Calculations on Al2SeO6 (P-31m) with HSE yield a calculated band gap of 2.42 eV.
Calculations on CdAlSbTe (R3m) with HSE yield a calculated band gap of 1.78 eV.
With r²SCAN, we obtain for TlInF6 (P21/m) a calculated band gap of 2.73 eV.
With r²SCAN, we obtain for Pa2Fe3Co (R-3m) a calculated band gap of 0.00 eV.